{"formula": "beta-platinum(II) iodide", "xc": "r2SCAN+rVV10//rev-vdW-DF2", "remark": "not checked against measurements", "Gf at 200 °C vs. solid Pt and I2 gas at 1 bar (harmonic) [eV per atom]": -0.166, "Gf at 300 °C vs. solid Pt and I2 gas at 1 bar (harmonic) [eV per atom]": -0.113, "Gf at 400 °C vs. solid Pt and I2 gas at 1 bar (harmonic) [eV per atom]": -0.061}
{"formula": "pentavanadium trisilicide", "sg": "I4/mcm", "xc": "r2SCAN+rVV10//rev-vdW-DF2", "remark": "not checked against measurements", "Gibbs formation energy at 200 °C, harmonic phonons [eV per atom]": -0.608, "Gibbs formation energy at 300 °C, harmonic phonons [eV per atom]": -0.602, "Gibbs formation energy at 400 °C, harmonic phonons [eV per atom]": -0.596}
{"formula": "Sc5Si3", "sg": "P63/mcm", "xc": "RPBE//rev-vdW-DF2", "remark": "not checked against measurements", "Gibbs formation energy at 200 °C, harmonic phonons [eV per atom]": -0.745, "Gibbs formation energy at 300 °C, harmonic phonons [eV per atom]": -0.744, "Gibbs formation energy at 400 °C, harmonic phonons [eV per atom]": -0.742}
{"formula": "titanium trifluoride", "sg": "Pm-3m", "xc": "rev-vdW-DF2", "remark": "not checked against measurements; open d shells are described poorly without a U", "Gf at 200 °C vs. solid Ti and F2 gas at 1 bar (harmonic) [eV per atom]": -3.125, "Gf at 300 °C vs. solid Ti and F2 gas at 1 bar (harmonic) [eV per atom]": -3.065, "Gf at 400 °C vs. solid Ti and F2 gas at 1 bar (harmonic) [eV per atom]": -3.006}
{"formula": "Al9Ir2", "sg": "P21/c", "xc": "optB88-vdW//rev-vdW-DF2", "remark": "not checked against measurements", "Gibbs formation energy at 200 °C, harmonic phonons [eV per atom]": -0.542, "Gibbs formation energy at 300 °C, harmonic phonons [eV per atom]": -0.540, "Gibbs formation energy at 400 °C, harmonic phonons [eV per atom]": -0.537}
{"formula": "beta-PdCl2", "sg": "R-3", "xc": "RPBE//rev-vdW-DF2", "remark": "not checked against measurements; counts from a falsely ferromagnetic state of an element; has imaginary modes", "Gf at 200 °C vs. solid Pd and Cl2 gas at 1 bar (harmonic) [eV per atom]": -0.156, "Gf at 300 °C vs. solid Pd and Cl2 gas at 1 bar (harmonic) [eV per atom]": -0.102, "Gf at 400 °C vs. solid Pd and Cl2 gas at 1 bar (harmonic) [eV per atom]": -0.049}
{"formula": "RhP3", "sg": "Im-3", "xc": "r2SCAN+rVV10//rev-vdW-DF2", "remark": "not checked against measurements", "ΔGf at T = 200 °C (harmonic, reference states: solid Rh, black P) [eV per atom]": -0.636, "ΔGf at T = 300 °C (harmonic, reference states: solid Rh, black P) [eV per atom]": -0.629, "ΔGf at T = 400 °C (harmonic, reference states: solid Rh, black P) [eV per atom]": -0.623}
{"formula": "Al3Ni5", "sg": "Cmmm", "xc": "RPBE//rev-vdW-DF2", "remark": "not checked against measurements", "Gibbs formation energy at 200 °C, harmonic phonons [eV per atom]": -0.535, "Gibbs formation energy at 300 °C, harmonic phonons [eV per atom]": -0.533, "Gibbs formation energy at 400 °C, harmonic phonons [eV per atom]": -0.531}
{"formula": "P3Ru", "sg": "P-1", "xc": "RPBE//rev-vdW-DF2", "remark": "not checked against measurements", "ΔGf at T = 200 °C (harmonic, reference states: solid Ru, black P) [eV per atom]": -0.498, "ΔGf at T = 300 °C (harmonic, reference states: solid Ru, black P) [eV per atom]": -0.491, "ΔGf at T = 400 °C (harmonic, reference states: solid Ru, black P) [eV per atom]": -0.485}
{"formula": "zirconium monochloride", "sg": "R-3m", "xc": "optB88-vdW//rev-vdW-DF2", "remark": "not checked against measurements; its phonons are doubtful", "Gf at 200 °C vs. solid Zr and Cl2 gas at 1 bar (harmonic) [eV per atom]": -1.263, "Gf at 300 °C vs. solid Zr and Cl2 gas at 1 bar (harmonic) [eV per atom]": -1.219, "Gf at 400 °C vs. solid Zr and Cl2 gas at 1 bar (harmonic) [eV per atom]": -1.174}
{"formula": "B4Ti3", "sg": "Immm", "xc": "r2SCAN+rVV10//rev-vdW-DF2", "remark": "not checked against measurements", "Gibbs formation energy at 200 °C, harmonic phonons [eV per atom]": -1.001, "Gibbs formation energy at 300 °C, harmonic phonons [eV per atom]": -0.997, "Gibbs formation energy at 400 °C, harmonic phonons [eV per atom]": -0.992}
{"formula": "Magnéli phase O9Ti5", "xc": "RPBE//rev-vdW-DF2", "remark": "not checked against measurements; its phonons are doubtful; open d shells are described poorly without a U", "Gf at 200 °C vs. solid Ti and O2 gas at 1 bar (harmonic) [eV per atom]": -2.496, "Gf at 300 °C vs. solid Ti and O2 gas at 1 bar (harmonic) [eV per atom]": -2.437, "Gf at 400 °C vs. solid Ti and O2 gas at 1 bar (harmonic) [eV per atom]": -2.378}